Simulation summary

Compound & System & Functional & Remark & Result \\
\hline
a-InGaZnO$_{4}$ (cooled at 270 K/ps) with interstitial H & avg. over sites & HISS & a learned potential made the glass; not checked against measurements; some of its traps are shallow in r2SCAN, and may ionise in a larger cell & (+/-) level's depth below the conduction band minimum -0.22 eV; energy separation E$_{C}$ − E$_{T}$ for the +1/-1 transition, each charge state having made any downhill hop -0.20 eV \\
O_i in a-In$_{2}$O$_{3}$ & at a site where it relaxes in charge state 0 to a peroxide ion, with O–In bonds of 2.12 and 2.20 Å on one O and 2.17 and 2.21 Å on the other & DD-PBE0 & a learned potential made the glass; not checked against measurements, and a related check on crystals missed; a single hole may be bound too weakly; one site in one model & (0/-) level's depth below the conduction band minimum 0.11 eV; (-/2-) level's depth below the conduction band minimum 0.92 eV; (0/-) level relative to the valence band maximum 2.56 eV; (-/2-) level relative to the valence band maximum 1.74 eV \\
O interstitial in 10:1:1 (In:Ga:Zn) amorphous In-Ga-Zn oxide & where, in charge state 0, a peroxide bond joins an O lying 2.28 and 2.28 Å from two In atoms to an O lying 1.92 Å from Ga and 2.23 and 2.60 Å from two In atoms & HSE06 (relaxed in HSE06) & a learned potential made the glass; not checked against measurements, and a related check on crystals missed; the RPA puts such levels lower in energy; one site in one model; includes a lasting rearrangement of the glass & (0/2-) level's depth below the conduction band minimum 0.62 eV \\
a-InGaZnO (In:Ga:Zn = 3:2:1) with one O atom replaced by N & on a fourfold-coordinated O site with Ga (1.85, 1.97 Å) and In (2.25, 2.63 Å) neighbors in the defect-free host & r2SCAN & a learned potential made the glass; not checked against measurements, and a related check on crystals missed; a single hole may be bound too weakly; one site in one model & (+/0) level's depth below the conduction band minimum 1.24 eV; (+/0) level relative to the valence band maximum 0.21 eV \\
an interstitial O2 molecule in amorphous In-Ga-Zn oxide (In:Ga:Zn = 2:3:1) & at a site beside a void where it rests at charge 0 as a triplet O2 molecule, with O bonded to no metal, and O bonded to no metal & HSE06 & a learned potential made the glass; not checked against measurements, and a related check on crystals missed; one site in one model & (0/2-) level's depth below the conduction band minimum 0.65 eV \\
interstitial O in amorphous In-Zn oxide (In:Zn = 1:1) & at a site where it rests at charge 0 as a peroxide ion, with O bonded to Zn at 1.94 Å, In at 2.22 Å, Zn at 2.38 Å, and O bonded to Zn at 1.95 Å, In at 2.28 Å, Zn at 2.47 Å & r2SCAN & a learned potential made the glass; not checked against measurements, and a related check on crystals missed; the RPA puts such levels lower in energy; one site in one model & (0/2-) level's depth below the conduction band minimum 0.39 eV \\